Calculated properties

Task: estimate the r2SCAN with HSE06 band edges result for a Cs vacancy (VCs) in Cs3 O8 P2 Y1 (P21, monoclinic) (site 2a at 0.01 0 0.3) (remark: further charges may be stable).
Answer: E(0/-1) - E_VBM 1.53 eV and E_CBM - E(0/-1) 4.73 eV